* F- and NH-containing amorphous Si3N4 after atomic rearrangement, one impact of a neutral 25 eV Ne atom, normal incidence, impact parameter 1.77 Å to H (0.7 Å above the top) and 1.30 Å to N (at the top), slab at 0 K, depths below the host's highest atom, negative above it: r2SCAN molecular dynamics (remark: one trajectory, not a mean; a learned potential made the glass) potential energy change ΔV at 146.7 fs along the trajectory 8.40 eV, potential energy change ΔV at 186.9 fs along the trajectory 8.00 eV
* initially bare Si(100), with buckled dimers (p(2×2)), then modified (added H: 1.7 per nm²), recoil ejection of SiH from the surface, kick along the outward normal to the group SiH as a whole, which has 3 Si-Si bonds to the surface and whose Si lies 1.38 Å below the highest atom, 1.18 nm² cell at 0 K, one trajectory after a recoil of 9.505 eV: r2SCAN molecular dynamics potential energy change ΔV at 6.91 fs along the trajectory 1.04 eV, potential energy change ΔV at 14.36 fs along the trajectory 3.08 eV, potential energy change ΔV at 23.42 fs along the trajectory 5.14 eV, potential energy change ΔV at 32.84 fs along the trajectory 6.04 eV, potential energy change ΔV at 44.25 fs along the trajectory 6.39 eV, potential energy change ΔV at 58.58 fs along the trajectory 6.34 eV
* initially bare Mo(110), then modified (added F: 3.6 per nm²), recoil ejection of MoF from the surface, kick along the outward normal to the group MoF as a whole with ligands that it shared with its neighbours, which has 10 Mo-Mo and 2 F-Mo bonds to the surface and whose Mo lies 1.43 Å below the highest atom, 0.84 nm² cell at 0 K, one trajectory after a recoil of 9.093 eV: r2SCAN molecular dynamics potential energy change ΔV at 14.61 fs along the trajectory 1.29 eV, potential energy change ΔV at 29.61 fs along the trajectory 2.77 eV, potential energy change ΔV at 46.19 fs along the trajectory 4.15 eV, potential energy change ΔV at 64.3 fs along the trajectory 5.04 eV, potential energy change ΔV at 85.42 fs along the trajectory 6.28 eV, potential energy change ΔV at 114.84 fs along the trajectory 7.12 eV
* bare CoSi2(111), ending in a Si-Co-Si trilayer, recoil ejection of Si from the surface, kick along the outward normal to the Si atom, which has 3 Si-Si and 3 Si-Co bonds to the surface and is outermost, 1.10 nm² cell at 0 K, one trajectory after a recoil of 6.962 eV: r2SCAN molecular dynamics potential energy change ΔV at 7.9 fs along the trajectory 0.62 eV, potential energy change ΔV at 16.46 fs along the trajectory 1.91 eV, potential energy change ΔV at 24.56 fs along the trajectory 3.07 eV, potential energy change ΔV at 36.2 fs along the trajectory 4.32 eV, potential energy change ΔV at 50.89 fs along the trajectory 5.11 eV, potential energy change ΔV at 66.29 fs along the trajectory 5.71 eV
* hydroxylated m-HfO2 (-111) bearing 2.3 on-top OH/nm² and 2.3 bridge-bonded OH/nm², recoil ejection of Hf from the surface, single trajectory, Hf bonded to 6 O atoms of the slab and 2.28 Å lower than the highest atom, given 22.24 eV of kinetic energy along the outward normal, 1.31 nm² supercell, T = 0 K: r2SCAN molecular dynamics (remark: may be off, as the trajectory didn't conserve energy well) potential energy change ΔV at 109.3 fs along the trajectory 13.18 eV, potential energy change ΔV at 136.3 fs along the trajectory 14.31 eV, potential energy change ΔV at 167.8 fs along the trajectory 15.44 eV, potential energy change ΔV at 200.17 fs along the trajectory 15.66 eV, potential energy change ΔV at 234.15 fs along the trajectory 15.91 eV, potential energy change ΔV at 273.15 fs along the trajectory 15.88 eV
* OH-bearing amorphous InGaZnO4 in reconstructed form, with HF added at 3.4 per nm², recoil ejection of ZnF from the surface, collective outward surface-normal recoil of 8.927 eV on ZnF with its co-shared ligands, 3 Zn-O and 1 F-Zn substrate bonds, Zn 1.29 Å below the highest atom, 1.16 nm² cell, 0 K, one trajectory: r2SCAN molecular dynamics (remark: may be off, as the trajectory didn't conserve energy well; a learned potential made the glass) potential energy change ΔV at 119.8 fs along the trajectory 5.40 eV, potential energy change ΔV at 154.3 fs along the trajectory 6.09 eV, potential energy change ΔV at 203.78 fs along the trajectory 5.75 eV
* H-capped Si0.5Ge0.5(100)-(2×1) surface (one H per dimer atom) in which 6.5 H per nm² have been exchanged for Cl, recoil ejection of GeCl from the surface, 7.012 eV outward normal kick, whole GeCl moiety, anchored by 2 Ge-Ge and 1 Ge-Si back-bonds, Ge 2.05 Å below the highest atom, 1.22 nm² cell, 0 K, 1 trajectory: r2SCAN molecular dynamics potential energy change ΔV at 15.48 fs along the trajectory 0.82 eV, potential energy change ΔV at 31.79 fs along the trajectory 2.37 eV, potential energy change ΔV at 50.4 fs along the trajectory 3.50 eV, potential energy change ΔV at 76.49 fs along the trajectory 4.10 eV, potential energy change ΔV at 100.34 fs along the trajectory 4.34 eV, potential energy change ΔV at 132.13 fs along the trajectory 4.82 eV
* α-quartz SiO2(0001) with 9.7 geminal silanols per nm², after adding 2.8 HCl per nm², one impact of a neutral 25 eV Ar atom, incident along the normal, aimed at a point 0.1 Å from the highest Si atom, on a line that passes 1.83 Å from H 1.2 Å above the top and 1.46 Å from H 0.7 Å above the top, slab at 0 K, depths below the host's highest atom, negative above it: r2SCAN molecular dynamics (remark: the total energy wasn't well conserved; one trajectory, not a mean) potential energy change ΔV at 38.7 fs along the trajectory 8.00 eV, potential energy change ΔV at 48.8 fs along the trajectory 9.04 eV, potential energy change ΔV at 72.2 fs along the trajectory 11.71 eV, potential energy change ΔV at 123.5 fs along the trajectory 14.41 eV, potential energy change ΔV at 199.5 fs along the trajectory 12.37 eV, potential energy change ΔV at 250.7 fs along the trajectory 11.66 eV
* initially bare Al(110), then modified (added O: 8.9 per nm²), recoil ejection of Al from the surface, kick along the outward normal to the Al atom, which has 2 Al-Al and 4 Al-O bonds to the surface and lies 0.49 Å below the highest atom, 0.90 nm² cell at 0 K, one trajectory after a recoil of 15.51 eV: r2SCAN molecular dynamics potential energy change ΔV at 46.45 fs along the trajectory 9.32 eV, potential energy change ΔV at 55.45 fs along the trajectory 9.76 eV, potential energy change ΔV at 67.5 fs along the trajectory 10.24 eV, potential energy change ΔV at 80.78 fs along the trajectory 10.13 eV, potential energy change ΔV at 92.54 fs along the trajectory 10.63 eV
* fluorinated anatase TiO2(001), with 4.7 terminal F per nm², recoil ejection of Ti from the surface, single trajectory, Ti bonded to 5 O atoms of the slab and 1.67 Å lower than the highest atom, given 15.93 eV of kinetic energy along the outward normal, 1.28 nm² supercell, T = 0 K: r2SCAN molecular dynamics potential energy change ΔV at 6.91 fs along the trajectory 2.39 eV, potential energy change ΔV at 14.71 fs along the trajectory 4.80 eV, potential energy change ΔV at 22.19 fs along the trajectory 6.62 eV, potential energy change ΔV at 33.7 fs along the trajectory 9.42 eV, potential energy change ΔV at 48.89 fs along the trajectory 11.09 eV, potential energy change ΔV at 65.46 fs along the trajectory 11.44 eV
* bare TiN(100) slab, one impact of a neutral 50 eV Ar atom, perpendicular impact aimed 0.63 Å off the topmost N and 1.49 Å off Ti 0.2 Å under the top, slab held at 0 K, depths counted downward from the highest host atom, negative above it: r2SCAN molecular dynamics (remark: one trajectory, not a mean) potential energy change ΔV at 24.6 fs along the trajectory 22.59 eV, potential energy change ΔV at 31.9 fs along the trajectory 21.97 eV, potential energy change ΔV at 93 fs along the trajectory 34.14 eV, potential energy change ΔV at 149.4 fs along the trajectory 26.64 eV, potential energy change ΔV at 174.8 fs along the trajectory 20.12 eV, potential energy change ΔV at 204.8 fs along the trajectory 15.56 eV
* monolayer of MoS2, then modified (added O: 11.5 per nm²), recoil ejection of SO2 from the surface, kick along the outward normal to the group SO2 as a whole, which has 2 S-O bonds to the surface and whose S lies 3.55 Å below the highest atom, 1.40 nm² cell at 0 K, one trajectory after a recoil of 2.747 eV: r2SCAN molecular dynamics (remark: may be off, as the trajectory didn't conserve energy well) potential energy change ΔV at 377.03 fs along the trajectory 1.99 eV
* N-modified Cu(111) (4.6 N nm⁻² added to the bare surface), recoil ejection of CuN from the surface, 8.228 eV outward recoil normal to the surface applied to all of CuN including shared ligands, one trajectory, 8 Cu-Cu, 1 Cu-N, 3 N-Cu bonds to the surface, Cu 0.27 Å below the highest atom, A = 0.66 nm², T = 0 K: r2SCAN molecular dynamics potential energy change ΔV at 148.95 fs along the trajectory 6.27 eV, potential energy change ΔV at 174.22 fs along the trajectory 6.29 eV, potential energy change ΔV at 177.02 fs along the trajectory 6.25 eV
* monolayer of WSe2, one impact of a neutral 35 eV Ar atom, incident along the normal, on a line that passes 0.51 Å from Se at the top and 1.48 Å from W 1.7 Å below the top, slab at 0 K, depths below the host's highest atom, negative above it: r2SCAN molecular dynamics (remark: one trajectory, not a mean) potential energy change ΔV at 671.8 fs along the trajectory 12.02 eV
* free monolayer of h-BN, one impact of a neutral 25 eV Ar atom, incident along the normal, aimed at a point 0.1 Å from the highest B atom, on a line that passes 0.10 Å from B at the top and 1.38 Å from N at the top, slab at 0 K, depths below the host's highest atom, negative above it: r2SCAN molecular dynamics (remark: one trajectory, not a mean) potential energy change ΔV at 1.2 fs along the trajectory -0.03 eV, potential energy change ΔV at 7.1 fs along the trajectory 0.11 eV, potential energy change ΔV at 13 fs along the trajectory 1.41 eV, potential energy change ΔV at 19.1 fs along the trajectory 6.82 eV, potential energy change ΔV at 24.4 fs along the trajectory 13.38 eV, potential energy change ΔV at 32.8 fs along the trajectory 11.63 eV
* clean (0001) surface of ruthenium, one impact of a neutral 35 eV Ar atom, normal incidence, impact parameters 0.77 Å to top-layer Ru and 1.30 Å to Ru at depth 2.0 Å, slab at 0 K, depth measured from the topmost host atom, positive inward: r2SCAN molecular dynamics (remark: one trajectory, not a mean) potential energy change ΔV at 1 fs along the trajectory -0.03 eV, potential energy change ΔV at 6 fs along the trajectory -0.02 eV, potential energy change ΔV at 11 fs along the trajectory 0.16 eV, potential energy change ΔV at 16 fs along the trajectory 1.34 eV, potential energy change ΔV at 21.4 fs along the trajectory 10.51 eV, potential energy change ΔV at 25.3 fs along the trajectory 20.91 eV
* bare wurtzite ZnO(10-10) after O → 2 F substitution at 6.0 nm⁻², recoil ejection of ZnF from the surface, 12.09 eV recoil along the outward surface normal applied to ZnF as a unit, bridging ligands included, 1 Zn-O, 2 Zn-F and 1 F-Zn surface bonds, Zn 0.75 Å beneath the topmost atom, 1.34 nm² supercell, T = 0 K, single MD trajectory: r2SCAN molecular dynamics (remark: may be off, as the trajectory didn't conserve energy well) potential energy change ΔV at 9.93 fs along the trajectory 0.85 eV, potential energy change ΔV at 20.69 fs along the trajectory 2.01 eV, potential energy change ΔV at 31.98 fs along the trajectory 3.21 eV, potential energy change ΔV at 44.39 fs along the trajectory 4.34 eV, potential energy change ΔV at 58.72 fs along the trajectory 5.51 eV, potential energy change ΔV at 73.52 fs along the trajectory 6.36 eV
* initially clean GaAs(110) with 3.0 Cl atoms added per nm², recoil ejection of GaCl from the surface, collective outward surface-normal recoil of 5.882 eV on GaCl with its co-shared ligands, 3 Ga-As and 1 Cl-Ga substrate bonds, Ga 1.91 Å below the highest atom, 1.35 nm² cell, 0 K, one trajectory: r2SCAN molecular dynamics potential energy change ΔV at 232.96 fs along the trajectory 4.17 eV
* bare zinc-blende ZnS(110), recoil ejection of S from the surface, single trajectory, S bonded to 4 Zn atoms of the slab and 2.05 Å lower than the highest atom, given 10.14 eV of kinetic energy along the outward normal, 1.22 nm² supercell, T = 0 K: r2SCAN molecular dynamics potential energy change ΔV at 72.05 fs along the trajectory 7.43 eV, potential energy change ΔV at 85.91 fs along the trajectory 7.66 eV, potential energy change ΔV at 103.64 fs along the trajectory 7.97 eV, potential energy change ΔV at 122.66 fs along the trajectory 8.19 eV, potential energy change ΔV at 139.52 fs along the trajectory 8.30 eV, potential energy change ΔV at 160.83 fs along the trajectory 8.41 eV
* bare MgO(100) slab, one impact of a neutral 35 eV Ar atom, incident along the normal, aimed at a point 0.1 Å from the highest Mg atom, on a line that passes 0.10 Å from Mg at the top and 0.09 Å from O 2.1 Å below the top, slab at 0 K, depths below the host's highest atom, negative above it: r2SCAN molecular dynamics (remark: the total energy wasn't well conserved; one trajectory, not a mean) potential energy change ΔV at 45.4 fs along the trajectory 19.73 eV, potential energy change ΔV at 79 fs along the trajectory 18.60 eV, potential energy change ΔV at 97.8 fs along the trajectory 16.00 eV, potential energy change ΔV at 113.9 fs along the trajectory 12.37 eV, potential energy change ΔV at 149 fs along the trajectory 13.00 eV, potential energy change ΔV at 166.3 fs along the trajectory 13.92 eV